DFT results

* Ca2Au7 (space group Cmcm): r²SCAN orbital-resolved DOS at E_F for Ca 3d (eV⁻¹ per Ca atom) 0.27, orbital-resolved DOS at E_F for Au 5d (eV⁻¹ per Au atom) 0.070
* Cs2RbAcBr6 (space group P2_1/c): r²SCAN+rVV10 shortest Ac–Br bond length 3.02 angstrom, shortest Rb–Br bond length 3.30 angstrom, shortest Cs–Br bond length 3.58 angstrom